Simulation summary

We ran HISS on a Si dangling bond (backed by two Si and one Ge, a model of the Pb1 centre) with added O near the interface of SiO<sub>2</sub>/Si<sub>0.75</sub>Ge<sub>0.25</sub>(001) strained to Si (1.0 Å deep in Si<sub>0.75</sub>Ge<sub>0.25</sub>, measured from interface 1) (remark: one site in one model; the site was built around H, so may be tight; a lower structure may be missing; the passivant also bonds to other atoms; its rebonding leaves an atom further out short of a bond; its depth differs with its charge; not checked against measurements) and found that its energy released on binding a free O atom, with the defect in charge state +1 both before and after is 7.14 eV, its energy released on binding a free O atom, with the defect in charge state 0 both before and after is 7.03 eV, its binding energy (BE) relative to gas-phase atomic O (E<sub>F</sub> − E<sub>VBM</sub> = 0 in Si<sub>0.75</sub>Ge<sub>0.25</sub>, positive means bound) is 7.09 eV and its BE w.r.t. free O atom (positive = bound, midgap E<sub>F</sub> in Si<sub>0.75</sub>Ge<sub>0.25</sub>) is 7.03 eV.